Simulation summary

crystal; symmetry; case; method; result
Br₁₂Mo₆S₁₄Ti; R-3m, #166; -; r²SCAN+D4; bulk elastic modulus 22 GPa
Al₂O₄V; Imma, #74; -; r²SCAN+U; V/N 9.7 Å^3/atom
Li3Mg2TaO6; C2/m; -; DFT (r2SCAN); "rigidity modulus 77 GPa; Young's modulus (Y) 188 GPa"
Al₃Fe₈Sb₂Ta₅; R3m, #160; NSP calculation; DFT (r2SCAN); V/N 14.2 Å^3/atom
NbO₄Rh; Cmmm, #65; -; DFT (r2SCAN); "theoretical density 6.45 g/cm³; decomposition energy (negative if stable) 51 meV/atom; cohesive energy 5.90 eV atom⁻¹"
IrLaNi; Imma, #74; -; DFT (r2SCAN); bulk elastic modulus 148 GPa
CuLaS₃Sr; Pnma, #62; neutral S vacancy defect (VS), in the sulfur-rich limit; DFT (r2SCAN); formation energy 4.11 eV
CuPtRbS₃; P-31m, #162; -; hybrid DFT (HSE06); theoretical band-gap energy 1.55 eV